Computed values

## Ge2SiC [R3m]
r²SCAN results
density of states N(E) averaged over approximately E_F ± 0.4 eV: 0.111 states/eV per atom

## MgZnSi2O6 [R3, #146], neutral F interstitial (F_i), 40 atoms/cell
HSE06@PBE results
remark: doubtful
calculated largest gap near E_F: 3.574 eV

## HfN [P6_3/mmc, #194], (10-10) slab, 10.9 Å thick
r²SCAN results
density of states N(E) averaged over approximately E_F ± 0.2 eV: 0.364 states/eV per atom

## ScSbSeTe2 [R3m]
PBE+D3(BJ) results
lattice constant a: 4.056 Å
cell length c: 29.21 Å

## HfNbSnS6 [P3m1, #156], neutral S vacancy defect (VS) (site 1 of 6), 36 atoms/cell
PBE+D3(BJ) results
average outward displacement of the defect's nearest neighbors: -0.040 Å
maximum host-atom displacement: 0.711 Å

## CsRbCd2F6 [Fm-3m, #225]
LDA results
remark: doubtful: it includes the strain energy of another functional's geometry
energy of mixing ΔE_mix (reference states: CsCdF3 and RbCdF3, both in space group Pm-3m): 1.047 meV per atom

## Li2Mg4PtNi [R-3m, #166], neutral antisite Mg on the Pt sublattice (MgPt), 32-atom simulation cell, with respect to the elemental phases
r2SCAN+rVV10 results
remark: doubtful: it includes the strain energy of another functional's geometry
E_f: 2.78 eV

## BaRu2P2 [I4/mmm, #139]
r²SCAN results
density of states N(E) averaged over approximately E_F ± 0.4 eV: 0.312 states/eV per atom